In3As2Sb in P3m1, (11-20) surface, 6.6 Å film / PBEsol / VBM depth below vacuum: 4.82 eV
PbSiCTe in R3m, #160, 2D sheet, 2 ML / r²SCAN+rVV10 (remark: doubtful) / VBM depth below vacuum: 3.96 eV
CsSbF6 in R-3, (11-20) surface, 11.3 Å film / optB88-vdW / VBM depth below vacuum: 9.59 eV
brucite (MgH2O2), 2D sheet, 3 ML / HSE06@PBE / VBM depth below vacuum: 5.88 eV